Calculations on the (010) surface of Cu2HgSiSSe3 in Cm (12.0 Å film) with HISS yield an ionization energy of 6.52 eV. Calculations on Ti3Pd2 in P4/mmm with GGA-PBEsol yield a density of states within about 0.2 eV of the Fermi level of 1.126 states/eV per atom and a largest spin moment on one atom of 0.000 μB. With r²SCAN, we obtain for thallium fluoride (TlF) in Pmmn (remark: doubtful: it relaxed to a cell whose proportions differ from the given one's by over 8%) a calculated band gap of 2.61 eV. Calculations on a slab model of the (001) surface of Fe2Ir5Ni2 (about 11 Å thick (on the ordered crystal's own axes), with Cu for the outermost Fe) with r²SCAN yield a density of states within about 0.2 eV of the Fermi level of 1.000 states/eV per atom, a spin polarisation near the Fermi level of -3.38 % and a largest spin moment on one atom of 3.056 μB. With HSE06, we obtain for a neutral silicon antisite on the tellurium site in SiTaTe in P4/nmm (24-atom cell) a density of states within about 0.4 eV of the Fermi level of 0.355 states/eV per atom. With GGA-PBEsol, we obtain for chromium substituting for vanadium in zircon-type yttrium orthovanadate (1 in 8) a net spin moment of the cell of 1 μB and a largest spin moment on one atom of 0.725 μB. With r2SCAN+SOC, we obtain for a neutral selenium vacancy (3-fold site) in In5Se8 in I-4m2 (26-atom cell, Se-rich) (remark: doubtful: it includes the strain energy of another functional's geometry) a formation energy of -0.43 eV. Calculations on IrLa3Ni2Zn3 in P-62m with GGA-PBEsol yield a density of states within about 0.2 eV of the Fermi level of 0.646 states/eV per atom, a shear modulus (Hill average) of 31.57 GPa, a Young's modulus (Hill average) of 84.23 GPa, an elastic constant C11 of 114.2 GPa, an elastic constant C12 of 56.01 GPa and an elastic constant C13 of 75.30 GPa. With OFR2, we obtain for neutral interstitial sulfur in ordered PbS0.125Se0.875 in Pmmm (32-atom cell) a calculated widest gap near the Fermi level of 0.402 eV and a calculated gap between filled and empty levels of 0.402 eV. As measured, bulk HfO2 (phase not stated) has a band gap of 5.5 eV. With HISS+SOC, we obtain for orthorhombic-I hafnium oxide(0 1 0) surface (10.0 Å film) a calculated band gap of 6.11 eV. With GGA-PBEsol, we obtain for cadmium substituting for bismuth (8-fold site) in Bi2CaRh in P4/nmm (1 in 16) a density of states within about 0.4 eV of the Fermi level of 0.576 states/eV per atom. Calculations on the (100) surface of Th2Pd2In in P4/mbm (11.7 Å film) with r²SCAN yield a work function of 3.11 eV. With OFR2, we obtain for Mg2Cd4Y3Ag3 in Imm2 a density of states within about 0.4 eV of the Fermi level of 0.419 states/eV per atom and an energy of mixing from Mg2YAg and Cd2YAg in the F-43m structure of 13.34 meV/atom. With GGA-PBEsol, we obtain for a neutral uranium antisite on the barium site in double perovskite Ba2O6UZn (40-atom cell) (remark: doubtful) a largest spin moment on one atom of 1.269 μB. Calculations on Cl4Cs2Mg(1 0 0) surface in I4/mmm (12.6 Å film) with r²SCAN yield a surface energy of 0.22 J/m2. With r2SCAN+D4, we obtain for a neutral indium vacancy (site 4 of 4) in As7Ga4In4Sb in Pm (32-atom cell, from the pure elements) (remark: doubtful) a formation energy of 3.44 eV. With GGA-PBEsol, we obtain for Mg2Pd3Pt in Cmmm a density of states within about 0.4 eV of the Fermi level of 0.517 states/eV per atom. With mTASK, we obtain for a neutral manganese antisite on the chromium site in AlCr3Mn2Se8 in R-3m (28-atom cell) a net spin moment of the cell of 39 μB and a largest spin moment on one atom of 4.551 μB. Calculations on scandium substituting for strontium in H4N2Sr in Fddd (1 in 4) with DD-RSH-CAM yield a calculated gap between filled and empty levels of 0.000 eV. With LDA, we obtain for hydrogen substituting for oxygen (4-fold site) in orthorhombic lanthanum titanium trioxide in Pnma (1 in 24) a density of states within about 0.4 eV of the Fermi level of 0.442 states/eV per atom. With GGA-PBEsol, we obtain for arsenic substituting for germanium (site 2 of 3) in Ge3Nb2Si5W2 in Pmm2 (1 in 6) a substitution energy of -0.15 eV. With GGA-PBEsol, we obtain for ordered Ta0.5Nb0.5B in P4/mmm a volume of 11.9 Å³/atom. With HSE06, we obtain for the (010) surface of AuAgBiSe3 in P21/m (6.1 Å film) (remark: doubtful: it includes the strain energy of another functional's geometry) a surface energy of 0.16 J/m2. With rVV10, we obtain for sulfur substituting for tellurium (site 3 of 3) in HfSe3Te3Zr2 in P3m1 (1 in 12) a density of states within about 0.4 eV of the Fermi level of 0.257 states/eV per atom. Calculations on a neutral sulfur vacancy in Ga2In2S3Se3 in R3 (40-atom cell) with GGA-PBEsol yield a mean outward shift of the defect site's first shell of neighbours of 0.373 Å and a largest shift of a host atom of 0.590 Å. Calculations on AlFe2W(1 1 0) surface in P4/mmm (16.1 Å film) with HSE06 (remark: doubtful: it includes the strain energy of another functional's geometry) yield a surface energy of 2.56 J/m2. With r2SCAN+rVV10, we obtain for Rb2RhF6 in P-3m1 a largest spin moment on one atom of 0.650 μB. With rMS-RPBEl, we obtain for a neutral Al-on-Ru antisite (next to 8 Al) in TiRu3Al2 in P4/mmm (24-atom cell, from the pure elements) (remark: doubtful: it includes the strain energy of another functional's geometry) a formation energy of 0.18 eV. Calculations on Ba2Ge2OY2 in I4/mmm with HSE06 (remark: doubtful: it includes the strain energy of another functional's geometry) yield a formation energy of -1.51 eV/atom. Calculations on hafnium substituting for scandium in Sc4Zr in C2/m (1 in 24) with GGA-PBEsol yield a density of states within about 0.4 eV of the Fermi level of 1.477 states/eV per atom. With GGA-PBEsol, we obtain for silicon substituting for aluminum in AlLaNi in P2_1/c (1 in 8) a density of states within about 0.4 eV of the Fermi level of 0.628 states/eV per atom. With r2SCAN+rVV10, we obtain for Al5CoRh4 in P4/mmm a net magnetic moment of 0.05 μB/atom.